First-principles data

Formula  Symmetry  Theory  Result
Pb<sub>2</sub>TmPaS<sub>6</sub>  #146  r2SCAN+rVV10  density of states effective mass for electrons 28 m0; effective density of states in the conduction band at 300 K 3.7e+21 cm^-3; energy offset of the second conduction band from the first 0.12 eV; effective mass of holes 2.5 m0; density-of-states mass m<sub>d</sub>* for holes 5.2 m0; N<sub>v</sub> at 300 K 3e+20 cm^-3
BaPd<sub>2</sub>Au  #166  r2SCAN  minimum palladium–gold bond distance d<sub>min</sub> 2.77 Å; minimum barium–palladium bond distance d<sub>min</sub> 3.21 Å; minimum barium–gold bond distance d<sub>min</sub> 3.30 Å
V<sub>2</sub>Se<sub>3</sub>  #2  r2SCAN  shear modulus 42.4 GPa; Young's modulus E 105 GPa; Poisson ratio 0.24; ρ<sub>calc</sub> 5.52 g/cm³; K 66.7 GPa; universal anisotropy index A^U 0.09
CuPdSe<sub>3</sub>  #11  r2SCAN  real dielectric function ε<sub>1</sub>(633 nm) -6.6; imaginary permittivity ε″ at 633 nm 19